First-principles data

According to DFT (PBEsol), Ru_Hg in stannite HgCu2SiTe4 (#121) (on 1 of 4 sublattice sites) has a substitution energy of 1.8 eV.

According to TM, a (101) slab of Pt2Rh (#141) (7.6 Å slab) has a work function of 5.4 eV.

At the r2SCAN+D3(BJ) level, a (11-20) slab of AuBa2P (#166) (13.9 Å slab) shows an electron affinity of 2.5 eV.

At the r2SCAN+SOC level, the (10-10) surface of Mg6Pt2Ag (P-3m1) (15.9 Å film) (remark: doubtful: it includes the strain energy of another functional's geometry) shows a surface energy of 1.1 J/m².

At the HSEsol level, Zn3Cd5Se8 (#156) shows a calculated widest gap near the Fermi level of 1.508 eV and a calculated gap between filled and empty levels of 1.508 eV.

According to HSE06 hybrid DFT, Zn3MgSe2Te2 (#25) has a lattice constant a of 4.226 Å, a lattice constant b of 4.245 Å, a lattice constant c of 11.98 Å, a density of 4.897 g/cm³, a mean distance to the nearest neighbour of 2.564 Å and a mean distance from Se to its 4 nearest neighbours of 2.526 Å.

At the DFT-LDA level, CuNiSb2 (#164) shows a density of states within about 0.2 eV of the Fermi level of 0.383 states/eV per atom and a mean Fermi velocity of 7.282 10⁵ m/s.

At the HSE06 hybrid DFT level, V_O[0] (site 6 of 8) in NbTaAl2O8 (#8) (supercell of 36 atoms) shows a mean outward shift of the defect site's first shell of neighbours of 0.064 Å and a largest shift of a host atom of 0.122 Å.

At the HISS level, W2S3Te (#12) shows a calculated smallest direct gap of 1.916 eV and a hole mass (harmonic mean over directions) of 0.685 m_e.

According to GAM, the (010) surface of AgSbTe2 (C2/m) (4.3 Å film) has a surface energy of 0.0 J/m².

At the r2SCAN+D3(BJ) level, V_Pt[0] (site 2 of 3) in Pt4MgCa2Ge3 (#21) (30-atom cell, μi = μi(pure element)) shows a formation energy of 1.4 eV.

At the PET-MAD-S 1.6 (machine-learned potential) level, Bi_Nb in NbTaCN (#166) (on 1 of 8 sublattice sites) shows a substitution energy of 6.4 eV.

According to r2SCAN meta-GGA, a (110) slab of ZnPd2Sc3 (~9 Å thick, outermost Pd replaced by Ni) has a work function of 3.5 eV.

According to HSE06 hybrid DFT, S_Te in BeTe (#216) (on 1 of 27 sublattice sites) has a substitution energy of -0.7 eV.

According to r2SCAN meta-GGA, a (10-10) slab of α-GaCuO2 (6.0 Å slab) has a mean distance to the nearest neighbour of 1.830 Å, a distance between the film's outermost nuclei of 5.206 Å and a shortest distance between two atoms of 1.719 Å.

At the HSEsol level, Se substituting for As in In2PAs (P4/mmm) (1 in 8) shows a density of states within about 0.4 eV of the Fermi level of 0.369 states/eV per atom.